DFT results

F₂O₃PSb in No. 1 was studied in r2SCAN+D4, where its volumetric mass density equals 3.83 g/cc. Within r2SCAN meta-GGA, BaMgO₄Si in No. 173 is found to have a volumetric mass density of 4.00 g/cc, an energy relative to the most stable decomposition products of 22 meV atom⁻¹ and a crystal binding energy relative to isolated atoms of 5.99 eV/atom. HMnNi in No. 123 was studied in r2SCAN meta-GGA, where its volumetric mass density equals 7.18 g/cc, its crystal binding energy relative to isolated atoms equals 3.55 eV/atom and its density of states at the Fermi level equals 0.312 per eV per atom. La2Se3 in P-3m1 was studied in r2SCAN meta-GGA, where its volumetric mass density equals 5.62 g/cc, its energy relative to the most stable decomposition products equals 83 meV atom⁻¹ and its crystal binding energy relative to isolated atoms equals 5.35 eV/atom. Experimentally, La2Se3 (I-43d) has a cohesive energy of 5.11 eV per atom (heats of formation). Experimentally, La2Se3 (cubic, I-43d) has a density of 6.15 g/cm³ (theoretical density). HgNa₄Sb₂ in No. 166 was studied in r2SCAN+rVV10, where its volumetric mass density equals 3.85 g/cc, its energy relative to the most stable decomposition products equals 24 meV atom⁻¹ and its crystal binding energy relative to isolated atoms equals 2.00 eV/atom. Pt₂Ta in No. 63 was studied in DFT (PBE), where its volumetric mass density equals 19.25 g/cc, its energy relative to the most stable decomposition products equals -61 meV atom⁻¹, its crystal binding energy relative to isolated atoms equals 7.16 eV/atom and its density of states at the Fermi level equals 0.39 per eV per atom. Within r2SCAN meta-GGA, Be₆C₂N in No. 139 is found to have a volumetric mass density of 2.52 g/cc, an energy relative to the most stable decomposition products of 347 meV atom⁻¹, a crystal binding energy relative to isolated atoms of 4.94 eV/atom and a density of states at the Fermi level of 0.09 per eV per atom. Mo₃O₁₃Si₂ in No. 1 was studied in r2SCAN meta-GGA, where its volumetric mass density equals 3.57 g/cc, its energy relative to the most stable decomposition products equals 94 meV atom⁻¹ and its crystal binding energy relative to isolated atoms equals 5.80 eV/atom. Within DFT (PBE), Al₂PdPt₃Sc₂ in No. 224 is found to have a volumetric mass density of 10.65 g/cc, a crystal binding energy relative to isolated atoms of 5.51 eV/atom and a density of states at the Fermi level of 0.47 per eV per atom. K2Mn3V2O9 in P-3m1 was studied in r2SCAN+U, where its volumetric mass density equals 3.45 g/cc and its energy relative to the most stable decomposition products equals 95 meV atom⁻¹. CaN₄Sn₂Sr in No. 166 was studied in r2SCAN+rVV10, where its volumetric mass density equals 6.42 g/cc, its energy relative to the most stable decomposition products equals 32 meV atom⁻¹ and its crystal binding energy relative to isolated atoms equals 4.38 eV/atom. Within r2SCAN meta-GGA, NpSi₂Tc₂ in No. 139 is found to have a volumetric mass density of 9.43 g/cc, an energy relative to the most stable decomposition products of 29 meV atom⁻¹, a crystal binding energy relative to isolated atoms of 5.81 eV/atom and a density of states at the Fermi level of 0.99 per eV per atom. Within r2SCAN meta-GGA, MnPtSi in Pnma is found to have a volumetric mass density of 10.63 g/cc, an energy relative to the most stable decomposition products of -65 meV atom⁻¹, a crystal binding energy relative to isolated atoms of 5.19 eV/atom and a density of states at the Fermi level of 0.40 per eV per atom. Within r2SCAN meta-GGA, La2Co17 in R-3m is found to have a volumetric mass density of 8.49 g/cc, an energy relative to the most stable decomposition products of 29 meV atom⁻¹, a crystal binding energy relative to isolated atoms of 4.63 eV/atom and a density of states at the Fermi level of 0.95 per eV per atom. BeH₃K in No. 71 was studied in r2SCAN meta-GGA, where its volumetric mass density equals 0.87 g/cc, its energy relative to the most stable decomposition products equals 61 meV atom⁻¹ and its crystal binding energy relative to isolated atoms equals 2.59 eV/atom. Within r2SCAN meta-GGA, NbVF6 in Fm-3m is found to have a volumetric mass density of 3.30 g/cc, an energy relative to the most stable decomposition products of 10 meV atom⁻¹ and a crystal binding energy relative to isolated atoms of 5.24 eV/atom.